{"compound": "(101) PdPb2 surface", "space_group": "I4/mcm, #140", "system": "film thickness 4.4 Å", "method": "EAM (force field)", "specific surface energy [J/m²]": 0.64}
{"compound": "CuInO2", "space_group": "P63/mmc", "system": "N substituting for O, 25% N", "method": "r2SCAN", "remark": "doubtful", "net spin magnetisation per cell [Bohr magnetons]": 1}
{"compound": "TiNiAl4", "space_group": "Amm2, #38", "method": "MEAM (force field)", "remark": "without LO-TO splitting", "highest phonon wavenumber at q = 0 (without LO–TO splitting) [1/cm]": 406}
{"compound": "Ta (tantalum)", "system": "(110) slab, t ≈ 14 Å, outermost Ta atoms replaced with W", "method": "LDA", "electronic density of states near the Fermi level (within about 0.2 eV) [states/eV per atom]": 1.138}
{"compound": "Al2BN3", "space_group": "Cmc21, #36", "method": "MACE-MPA-0+D3(BJ) (machine-learned potential)", "heat of formation [eV per atom]": -1.31}
{"compound": "PbGePBr", "space_group": "Pmn21, #31", "system": "2D slab, 1 monolayer", "method": "LDA", "electron affinity χ [eV]": 4.78}
{"compound": "ZnSiO3", "space_group": "C2/m", "system": "(100) surface, 14.9 Å film", "method": "PBE", "mean nearest-neighbour (NN) spacing [Å]": 1.797, "extent of the slab's atomic coordinates along the surface normal [Å]": 13.29, "minimum atomic pair distance r_min [Å]": 1.718}
{"compound": "beta-gallium selenide", "space_group": "P63/mmc, #194", "system": "2D slab, 4-layer", "method": "LDA", "electron affinity χ [eV]": 4.34, "experiment": "GaSe (phase not stated): electron affinity = 3.35 eV"}